DFT results

Crystal, Symmetry, Functional, Volume per atom [A^3/atom]
Sc2MoAl3, R-3m, DFT-HSE06, 18